Computed values

Formula  Space group  observed  Theory  Result
P₄O₁₀  R3c, No. 161  density = 2.291 g/cm³ (M (rhombohedral), 300 K, pycnometry), cohesive energy = 4.9512 eV per atom (hexagonal, 0 K)  DFT-r2SCAN  density 1.95 g/cm³; energy above competing phases 43 meV/atom; cohesive energy 5.07 eV/atom
Mg₃Li₂Si₂  R3m, No. 160  -  DFT-r2SCAN  density 1.86 g/cm³; energy above competing phases 6 meV/atom; cohesive energy 2.75 eV/atom
CdPdRa  P6̄2m, No. 189  -  DFT-PBE  density 8.36 g/cm³; cohesive energy 2.35 eV/atom; states at Fermi level 0.39 per eV per atom
Au₃Cs  P6/mmm, No. 191  -  DFT-r2SCAN  density 9.19 g/cm³; energy above competing phases 23 meV/atom; cohesive energy 2.99 eV/atom; states at Fermi level 0.20 per eV per atom
AlB₄O₆N  P6₃mc, No. 186  -  DFT-r2SCAN  density 3.31 g/cm³; energy above competing phases -48 meV/atom; cohesive energy 6.76 eV/atom
ZnCd₂Te₃  Cmc2₁, No. 36  -  r2SCAN+rVV10  density 5.77 g/cm³; energy above competing phases 5 meV/atom; cohesive energy 2.49 eV/atom
ThLa₂O₄Se  P4/mmm, No. 123  -  DFT-r2SCAN  density 7.39 g/cm³; energy above competing phases 5 meV/atom; cohesive energy 7.15 eV/atom
Ni₂TlS₃  Cmcm, No. 63  -  r2SCAN+rVV10  density 6.04 g/cm³; energy above competing phases 178 meV/atom; cohesive energy 3.88 eV/atom; states at Fermi level 0.52 per eV per atom